Ca2OCl2 (Cmmm) was studied in DFT (PBEsol), where its calculated band gap equals 3.5 eV.
Within DFT (PBE), NbNi3 (Pm-3m) is found to have a calculated band gap of 0.0 eV.